Q: What does DFT (r2SCAN) give for La₆Cu₅Au [Immm]?
A: The Au 5d orbital occupancy per atom is 9.5 and the barycentre of the filled part of the Au 5d band referenced to the Fermi energy is -5.03 eV.